DFT results

MACE-MPA-0 (machine-learned potential) gives monoclinic PbSnSTe (Cm) a bulk modulus K of 31 GPa.